Calculated properties

Formula; Symmetry; System; Method; Remark; Eigenvalue of A(²⁹Si) closest to zero [MHz]; Intermediate-magnitude principal value of the ²⁹Si hyperfine tensor [MHz]; ²⁹Si A-tensor eigenvalue of greatest magnitude [MHz]
4H-SiC; P63mc, hexagonal; pair made of Al replacing Si and Al replacing Si, 4H polytype, charge -1, spin 1/2, on the hexagonal site of Si and the hexagonal site of Si, about Cs symmetry, nucleus: Si with 4 C at 1.85 to 1.90 Å, 3.57 Å from the atom with the most spin, mean of 4 alike; HSE06 hybrid DFT; the isotropic part lacks core polarization; 9.04; 9.27; 9.59